Simulation summary

According to HSE06 hybrid DFT, MoPt₂(100) (Immm, #71) (d_slab = 5.5 Å) has a calculated electronic band gap of 0.00 eV.
At the BEEF-vdW level, a (11-20) film of Ba₃Au (ca. 14 Å thick, outermost gold exchanged for copper) shows a calculated electronic band gap of 0.00 eV.